Calculated properties

clean Cu(111) surface versus an a-SiO$_{2}$ surface with 4.1 OH groups per nm², initial uptake of (cyclopentadienyl)tris(dimethylamido)hafnium after the inhibitor hexanethiol (100 Pa; a full layer wherever it stays), precursor at 10 Pa / transition-state theory on optB88-vdW//r2SCAN+rVV10 (no better than guessing on published processes) (remark: r2SCAN+rVV10 missed its lab check on sticking probabilities; first steps on ideal surfaces, not a film's selectivity; one patch of a glass that a learned potential made; the limits are for a further step that takes 1 s or no time; the slab has a lower form; this approach missed its lab check on selectivity; uptake on Cu(111) is rough) / lower bound on log10 of the ratio of uptake rates, Cu(111) to SiO$_{2}$, at 150 °C: -47.4 / lower bound on log10 of the ratio of uptake rates, Cu(111) to SiO$_{2}$, at 250 °C: -40.1 / upper end of the range of log10(rate on Cu(111) / rate on SiO$_{2}$) for uptake at 150 °C: -35.8 / upper end of the range of log10(rate on Cu(111) / rate on SiO$_{2}$) for uptake at 250 °C: -30.2